DFT results

MgAl2SiP4 (space group Pmn21, #31) / Boltzmann equation in r2SCAN+rVV10 / relative coherence contribution to the lattice thermal conductivity at room temperature (BTE, r2SCAN) 0.50 % / κ_L anisotropy (max/min) at room temperature from the r²SCAN phonon BTE 1.02 / worst-direction phonon thermal conductivity k_ph at room temperature (Boltzmann transport, r2SCAN) 34.04 W/m·K / average relative linewidth ⟨Γ/ω⟩ at room temperature from the r2SCAN phonon Boltzmann equation 0.46 % / average lattice thermal conductivity at room temperature (r2SCAN+rVV10) 34.5 W/m·K
LiNiGa (space group P-3m1), (0001) surface, no spin / r²SCAN / surface energy 1.05 J/m²